Calculated properties

compound; symmetry; case; method; remark; E_vac − E_CBM [eV]
Sb₈Te₇S₅; -; ultrathin sheet; r²SCAN; doubtful; 4.29
GeSiO₄ (110) surface; C222₁, no. 20; d_slab = 15.2 Å; LDA; -; 4.16
ZnMgO₂ (112̄0) surface; P3m1, no. 156; d_slab = 4.9 Å; r²SCAN; -; 3.13
CaBe2As2; P-3m1; (11-20) surface, 7.7 Å film; PBEsol+D3(BJ); -; 2.78
AlIn₂P₂As (112̄0) surface; P3m1, no. 156; d_slab = 4.2 Å; HSE06@PBE; -; 3.37
GeSb₂S₂Te₂; -; neutral tellurium-on-sulfur antisite (Te_S) (3-fold site) in a sheet, simulation box of 28 atoms; GGA-PBE; doubtful; 4.95
wolframite-type WZnO₄ (001) surface; -; d_slab = 5.0 Å; GGA-PBE; -; 3.92
monoclinic NbAlO₄ (100) surface; -; d_slab = 11.6 Å; GGA-PBEsol; -; 4.39
rock-salt YN; Fm-3m; (001) surface, 7.4 Å film; LDA; -; 3.26
MoSSe; P6₃mc, no. 186; ultrathin sheet, 1L nanosheet; r²SCAN; doubtful; 4.46
Sb4Se3Te3; C2/m; sheet, 2 layers; r2SCAN+D3(BJ); -; 4.52
CdO; -; (110) film, about 14 Å thick, with Mg for the outermost Cd; GGA-PBE; -; 4.61